DFT results

r2SCAN meta-GGA predicts that a Ga atom (bonded to 4 O; 3.63 Å from the defect) at an O vacancy holding one H (charge +1; as H on metal; the missing O was bonded to 1 In and 2 Ga; nearest metals Ga at 1.9 Å, In at 2.3 Å, Ga at 2.5 Å, Ga at 2.8 Å and Ga at 3.5 Å) in amorphous In-Ga oxide (In:Ga = 1:2) (remark: not checked against measurements; a learned potential made the glass; without the cell's charged background, about 0.2 eV higher per unit of positive charge; with the core hole its sign may differ) has an initial-state Ga 1s binding-energy shift (relative to its element's mean in the defect-free film) of 0.34 eV and an initial-state Ga 1s binding-energy shift (relative to the same atom without the defect) of 0.16 eV.
r2SCAN meta-GGA gives a Ga atom (bonded to 4 O; to 5 O without the defect; 2.51 Å from the defect) at an O vacancy holding one H (charge +1; as H on metal; the missing O was bonded to 2 In, 1 Ga and 1 Zn; nearest metals Zn at 2.0 Å, In at 2.2 Å, In at 2.3 Å, Ga at 2.5 Å and In at 3.3 Å) in amorphous 1:2:1 indium-gallium-zinc oxide (remark: not checked against measurements; a learned potential made the glass; without the cell's charged background, about 0.2 eV higher per unit of positive charge; with the core hole its sign may differ) an initial-state Ga 1s binding-energy shift (relative to its element's mean in the defect-free film) of -0.07 eV and an initial-state Ga 1s binding-energy shift (relative to the same atom without the defect) of 0.12 eV.
r2SCAN meta-GGA gives a Ga atom (bonded to 5 O; to 4 O without the defect; 3.62 Å from the defect) at an O vacancy (charge +2; the missing O was bonded to 2 Ga and 1 Zn; nearest metals Ga at 1.9 Å, Ga at 2.0 Å, Zn at 2.0 Å, Zn at 3.2 Å and Ga at 3.3 Å) in amorphous Ga-Zn oxide (Ga:Zn = 2:1) (remark: not checked against measurements; a learned potential made the glass; includes a lasting rearrangement of the glass; without the cell's charged background, about 0.2 eV higher per unit of positive charge; with the core hole its sign may differ) an initial-state Ga 1s binding-energy shift (relative to its element's mean in the defect-free film) of -0.08 eV and an initial-state Ga 1s binding-energy shift (relative to the same atom without the defect) of 0.09 eV.
r2SCAN meta-GGA gives a Ga atom (bonded to 4 O; 3.76 Å from the defect) at an O vacancy with one H 2.1 Å away (charge -1; as H on metal; the missing O was bonded to 3 Ga; the metals nearest to the vacant site are Ga at 1.5 Å, Ga at 1.7 Å, Ga at 2.5 Å, Ga at 3.5 Å and Zn at 3.5 Å) in amorphous Ga-Zn oxide (Ga:Zn = 5:1) (remark: not checked against measurements; a learned potential made the glass; metals trap two of the electrons; without the cell's charged background, about 0.2 eV higher per unit of positive charge; with the core hole its sign may differ) an initial-state Ga 1s binding-energy shift (relative to its element's mean in the defect-free film) of 0.02 eV and an initial-state Ga 1s binding-energy shift (relative to the same atom without the defect) of -0.11 eV.
r2SCAN meta-GGA predicts that a Ga atom (bonded to 4 O; to 5 O without the defect; 3.49 Å from the defect) at an O vacancy (charge +2; the missing O was bonded to 2 In and 2 Ga; nearest metals Ga at 2.1 Å, In at 2.3 Å, Ga at 2.4 Å, In at 2.7 Å and Ga at 3.3 Å) in amorphous 2:3:1 indium-gallium-zinc oxide (remark: not checked against measurements; a learned potential made the glass; without the cell's charged background, about 0.2 eV higher per unit of positive charge; with the core hole its sign may differ) has an initial-state Ga 1s binding-energy shift (relative to its element's mean in the defect-free film) of 0.49 eV and an initial-state Ga 1s binding-energy shift (relative to the same atom without the defect) of 0.15 eV.
r2SCAN meta-GGA gives a Ga atom (neighbours O at 1.90, 1.98, 1.99, 2.03, 2.05 and 2.11 Å; nearest metal In at 3.04 Å; 2.22 Å from the defect) at interstitial H (charge +1; as a hydroxyl; nearest metals Ga at 2.2 Å, In at 2.6 Å, In at 3.0 Å, Ga at 3.1 Å and In at 3.2 Å) in a-InGaO (In:Ga = 3:1) (remark: not checked against measurements; a learned potential made the glass; without the cell's charged background, about 0.2 eV higher per unit of positive charge; with the core hole its sign may differ) an initial-state Ga 1s binding-energy shift (relative to its element's mean in the defect-free film) of 0.13 eV and an initial-state Ga 1s binding-energy shift (relative to the same atom without the defect) of 0.42 eV.
r2SCAN meta-GGA gives a Ga atom (bonded to 4 O; 3.29 Å from the defect) at interstitial H (charge -1; as H on metal; nearest metals Zn at 1.6 Å, Zn at 2.2 Å, Zn at 2.4 Å, Zn at 2.8 Å and Ga at 2.8 Å) in amorphous Ga-Zn oxide (Ga:Zn = 1:1) (remark: not checked against measurements; a learned potential made the glass; usually not the lowest form at this charge; includes a lasting rearrangement of the glass; without the cell's charged background, about 0.2 eV higher per unit of positive charge; with the core hole its sign may differ) an initial-state Ga 1s binding-energy shift (relative to its element's mean in the defect-free film) of -0.21 eV and an initial-state Ga 1s binding-energy shift (relative to the same atom without the defect) of 0.05 eV.
r2SCAN meta-GGA gives a Ga atom (bonded to 4 O; 3.26 Å from the defect) at an O vacancy holding one H (charge +1; as H on metal; the missing O was bonded to 4 In; nearest metals In at 2.0 Å, In at 2.2 Å, In at 2.2 Å, In at 2.3 Å and Ga at 3.3 Å) in amorphous In-Ga-Zn oxide (In:Ga:Zn = 3:2:1) (remark: not checked against measurements; a learned potential made the glass; without the cell's charged background, about 0.2 eV higher per unit of positive charge; with the core hole its sign may differ) an initial-state Ga 1s binding-energy shift (relative to its element's mean in the defect-free film) of 0.44 eV and an initial-state Ga 1s binding-energy shift (relative to the same atom without the defect) of 0.29 eV.
r2SCAN meta-GGA gives a Ga atom (bonded to 5 O; to 4 O without the defect; 3.58 Å from the defect) at an O vacancy (charge +2; the missing O was bonded to 1 Ga and 2 Zn; nearest metals Zn at 1.7 Å, Ga at 2.6 Å, Zn at 3.1 Å, Zn at 3.2 Å and Ga at 3.3 Å) in amorphous Ga-Zn oxide (Ga:Zn = 1:2) (remark: not checked against measurements; a learned potential made the glass; without the cell's charged background, about 0.2 eV higher per unit of positive charge; with the core hole its sign may differ) an initial-state Ga 1s binding-energy shift (relative to its element's mean in the defect-free film) of 0.07 eV and an initial-state Ga 1s binding-energy shift (relative to the same atom without the defect) of -0.10 eV.
r2SCAN meta-GGA gives a Ga atom (with a share of the trapped electrons; neighbours O at 1.89, 1.89 and 1.94 Å; nearest metal Ga at 2.39 Å; 2.52 Å from the defect) at an O vacancy (charge 0; the missing O was bonded to 3 Ga; nearest metals Ga at 1.6 Å, Ga at 2.5 Å, Zn at 2.6 Å, Ga at 2.6 Å and Ga at 3.3 Å) in amorphous 1:3:2 indium-gallium-zinc oxide (remark: not checked against measurements; a learned potential made the glass; with the core hole its sign may differ) an initial-state Ga 1s binding-energy shift (relative to its element's mean in the defect-free film) of 0.27 eV and an initial-state Ga 1s binding-energy shift (relative to the same atom without the defect) of -0.29 eV.
r2SCAN meta-GGA predicts that a Ga atom (bonded to 4 O; 3.95 Å from the defect) at an O vacancy holding one H (charge +1; as H on metal; the missing O was bonded to 2 Ga and 1 Zn; nearest metals Ga at 1.7 Å, Ga at 2.2 Å, Zn at 2.7 Å, Ga at 2.9 Å and Ga at 3.5 Å) in amorphous 1:4:1 indium-gallium-zinc oxide (remark: not checked against measurements; a learned potential made the glass; without the cell's charged background, about 0.2 eV higher per unit of positive charge; with the core hole its sign may differ) has an initial-state Ga 1s binding-energy shift (relative to its element's mean in the defect-free film) of 0.20 eV and an initial-state Ga 1s binding-energy shift (relative to the same atom without the defect) of 0.01 eV.
r2SCAN meta-GGA gives a Ga atom (bonded to 4 O and 1 H; to 4 O without the defect; 2.00 Å from the defect) at interstitial H (charge -1; as H on metal; nearest metals Ga at 1.7 Å, Ga at 2.0 Å, In at 3.1 Å, In at 3.1 Å and In at 3.3 Å) in a-InGaO (In:Ga = 1:1) (remark: not checked against measurements; a learned potential made the glass; usually not the lowest form at this charge; without the cell's charged background, about 0.2 eV higher per unit of positive charge; with the core hole its sign may differ) an initial-state Ga 1s binding-energy shift (relative to its element's mean in the defect-free film) of 0.11 eV and an initial-state Ga 1s binding-energy shift (relative to the same atom without the defect) of -0.10 eV.
r2SCAN meta-GGA gives a Ga atom (bonded to 4 O; 3.56 Å from the defect) at interstitial H (charge +1; as a hydroxyl; nearest metals Zn at 2.4 Å, In at 2.7 Å, In at 2.7 Å, In at 2.8 Å and Zn at 2.9 Å) in amorphous 2:1:2 indium-gallium-zinc oxide (remark: not checked against measurements; a learned potential made the glass; without the cell's charged background, about 0.2 eV higher per unit of positive charge; with the core hole its sign may differ) an initial-state Ga 1s binding-energy shift (relative to its element's mean in the defect-free film) of -0.58 eV and an initial-state Ga 1s binding-energy shift (relative to the same atom without the defect) of -0.04 eV.
r2SCAN meta-GGA predicts that a Ga atom (bonded to 5 O; to 4 O without the defect; 3.96 Å from the defect) at an O vacancy holding two H (charge 0; as two H on metals; the missing O was bonded to 1 In, 1 Ga and 1 Zn; nearest metals Ga at 1.7 Å, Zn at 2.0 Å, In at 2.6 Å, Zn at 3.0 Å and In at 3.6 Å) in amorphous InGaZnO4 of low density (5.24 g/cm³) (remark: not checked against measurements; a learned potential made the glass; includes a lasting rearrangement of the glass; with the core hole its sign may differ) has an initial-state Ga 1s binding-energy shift (relative to its element's mean in the defect-free film) of 0.55 eV and an initial-state Ga 1s binding-energy shift (relative to the same atom without the defect) of 0.69 eV.
r2SCAN meta-GGA gives a Ga atom (bonded to 5 O; 3.18 Å from the defect) at interstitial H (charge -1; as a hydroxyl; nearest metals Zn at 2.6 Å, Zn at 2.6 Å, Zn at 2.6 Å, Ga at 2.6 Å and Zn at 2.8 Å) in amorphous 1:3:6 indium-gallium-zinc oxide (remark: not checked against measurements; a learned potential made the glass; it may ionize in a larger cell; metals trap two of the electrons, and in HSE06 such forms are almost never as stable as charge +1; includes a lasting rearrangement of the glass; without the cell's charged background, about 0.2 eV higher per unit of positive charge; with the core hole its sign may differ) an initial-state Ga 1s binding-energy shift (relative to its element's mean in the defect-free film) of -0.02 eV and an initial-state Ga 1s binding-energy shift (relative to the same atom without the defect) of 0.12 eV.
r2SCAN meta-GGA gives a Ga atom (with a share of the trapped electrons; neighbours O at 1.86, 1.87 and 1.95 Å; nearest metal In at 2.58 Å; 2.98 Å from the defect) at interstitial H (charge -1; as a hydroxyl; nearest metals Zn at 2.5 Å, Ga at 2.5 Å, Zn at 2.6 Å, Ga at 2.7 Å and Zn at 2.8 Å) in amorphous In-Ga-Zn oxide (In:Ga:Zn = 1:1:2) (remark: not checked against measurements; a learned potential made the glass; metals trap two of the electrons, and in HSE06 such forms are almost never as stable as charge +1; includes a lasting rearrangement of the glass; without the cell's charged background, about 0.2 eV higher per unit of positive charge; with the core hole its sign may differ) an initial-state Ga 1s binding-energy shift (relative to its element's mean in the defect-free film) of 0.10 eV and an initial-state Ga 1s binding-energy shift (relative to the same atom without the defect) of 0.17 eV.